DFT results

VTl<sub>3</sub>NaCl<sub>6</sub> [No. 166]
functional: r2SCAN+U+rVV10 shifted to the HSE06 gap
computed absorption onset relative to the band gap: 0.54 eV
photon energy at which the direct absorption coefficient reaches 10 μm⁻¹: 5.41 eV
α<sub>direct</sub> at λ = 589 nm: 0.00 per μm
ideal solar conversion efficiency of a 0.5 micron thick PV cell without phonon-assisted absorption: 2.7 %

Ga<sub>6</sub>Ba<sub>5</sub>O<sub>14</sub> [No. 36]
functional: DFT-r2SCAN
effective mass of holes in the c direction: 7.1 m_e
hole eff. mass (b direction): 14 m_e
hole effective mass along a: 15 m_e

TiNiIrZn [I-4m2]
functional: DFT-r2SCAN
Ti 3d partial density of states at the Fermi level per eV per Ti atom: 0.57
Ni 3d partial density of states at the Fermi level per eV per Ni atom: 0.26
Ir 5d partial density of states at the Fermi level per eV per Ir atom: 0.18
Zn 3d partial density of states at the Fermi level per eV per Zn atom: 0.011

In<sub>5</sub>Ir<sub>2</sub>La<sub>4</sub> [No. 10]
functional: DFT-r2SCAN
La 5d partial density of states at the Fermi level per eV per La atom: 0.56
La 4f partial density of states at the Fermi level per eV per La atom: 0.084
Ir 5d partial density of states at the Fermi level per eV per Ir atom: 0.31
In 5s partial density of states at the Fermi level per eV per In atom: 0.047
In 5p partial density of states at the Fermi level per eV per In atom: 0.51